First-principles data

(1 0 0) KBH4 surface (space group P42/nmc), d_slab = 7.0 Å; MACE-MPA-0 (machine-learned potential); surface energy: 0.35 J/m^2
SrCa2Au3 (space group P4/mmm); GGA-PBEsol; ΔHf: -0.72 eV atom⁻¹
Mg2ZnS2Se (space group Cmc21), (110) surface, 6.0 Å film; HSE; computed smallest direct gap: 4.017 eV
Ba2Ir3AgSn4 (space group P-4m2); GGA-PBEsol; DOS near EF (about ±0.4 eV): 0.684 states/eV per atom
Ta7W5 (space group Cmmm); r²SCAN; unit-cell edge length a: 6.479 Å; b-axis lattice constant: 19.56 Å; c: 3.222 Å
CaPd2Zn2 (space group P4/mbm), Pt-on-Pd substitution, 1 of 12 replaced; HSE; substitutional energy: -0.36 eV
MgZn2HgSTe3 (space group Pm); GGA-PBEsol; isotropic aggregate VS: 1.800 km s⁻¹; θD from elastic constants: 197.1 K
Sc2TiO5 (space group Cmcm); HSE03; computed smallest direct gap: 4.830 eV
In4Ga3As2Sb5 (space group P1), neutral Ga-on-As antisite (next to 1 Ga and 5 In), 28-site supercell; HSE; DOS near EF (about ±0.4 eV): 0.432 states/eV per atom
Co8Pt3 (space group C2/m); PET-OMat-S (machine-learned potential); lowest ω_opt(Γ) (< 0 if imaginary): 75.70 1/cm
(0001) Ta2Mo3 surface (space group R-3m), d_slab = 18.5 Å; optB86b-vdW (remark: doubtful: it includes the strain energy of another functional's geometry); surface energy: 3.76 J/m^2
cubic Laves phase PuAl2, neutral Al-on-Pu antisite, 24-site supercell; HSE (remark: doubtful: the moment doesn't fit the electron count, so bands are partly filled on this k-mesh); computed energy gap between occupied and unoccupied states: 0.000 eV; total magnetization of the cell: 4.755 μ_B; maximum local spin moment: 5.432 μ_B
Pu4SbP3 (space group Pm-3m); r²SCAN; mean atomic volume: 25.2 A^3/atom
D03 Fe3Si, Mn-on-Fe substitution (next to 4 Fe and 4 Si), 4.17% Mn substitution; GGA-PBEsol (remark: doubtful); DOS near EF (about ±0.4 eV): 0.887 states/eV per atom; near-EF spin polarization: 28.73 %; total magnetization of the cell: 32.56 μ_B; maximum local spin moment: 2.479 μ_B
TiRh, (001)-oriented slab, roughly 8 angstroms thick; HSE; computed bandgap: 0.00 eV
(1 1 0) BaCa3Se4 surface (space group P4/mmm), d_slab = 15.3 Å; rev-vdW-DF2; computed bandgap: 2.01 eV